{"compound": "Ga2AsP", "space_group": "#8", "method": "LDA", "remark": "doubtful: it includes the strain energy of another functional's geometry", "energy relative to the composition-weighted average of GaAs and GaP in their P63mc forms [meV per atom]": 7.850}